Computed values

When CdMgS5Zn3 (space group R3m) is calculated with PBEsol, the average volume per atom is 20.9 A^3/atom.

When Cu2HgSe2SnTe2 (space group Fmm2) is calculated with optPBE-vdW, the average volume per atom is 28.9 A^3/atom.

We ran r2SCAN on AgGa3Sr2 (space group P-6m2) and found that its average volume per atom is 25.9 A^3/atom.

When Mo3S3Se2Te (space group Cm) is calculated with r²SCAN+rVV10, the average volume per atom is 20.3 A^3/atom.

We ran r2SCAN on LiTi2Ir3 (space group P4/mmm) and found that its average volume per atom is 14.0 A^3/atom.

When B4LuY3 (space group Cm) (-1.6% biaxial strain in the (001) plane) is calculated with MACE-MPA-0 (machine-learned potential), the average volume per atom is 17.9 A^3/atom.

When CdCrF6In (space group P312) is calculated with LDA+U, the average volume per atom is 15.8 A^3/atom.

When Au2Cl2CsF4Rb (space group Cm) is calculated with rev-vdW-DF2, the average volume per atom is 25.5 A^3/atom.

When ZrPt5Sb (space group P4/mmm) is calculated with rev-vdW-DF2, the average volume per atom is 18.2 A^3/atom.

When LaSbO4 (space group I41/a) is calculated with PBEsol, the average volume per atom is 14.1 A^3/atom.

When Fe2Pt (space group Fd-3m) is calculated with r2SCAN, the average volume per atom is 13.0 A^3/atom.

When Al2Co3Mo3 (space group R32) (at 8 GPa) is calculated with SG4, the average volume per atom is 12.7 A^3/atom.